DFT results

crystal; space group; system; functional; result
Cu-Hg-Ga compound Cu5Hg2Ga; #69; -; r2SCAN; "c-axis length 12.63 Å; density 11.53 g/cm³; mean nearest-neighbour distance 2.567 Å; average distance from Ga to its 8 nearest neighbors 2.506 Å"
GeSiC; #119; arsenic substituting for silicon, 1 out of 10; r2SCAN; "c-axis length 14.81 Å; average distance from the impurity site to the 2 nearest atoms 2.308 Å; relative change in volume per atom 1.262 %"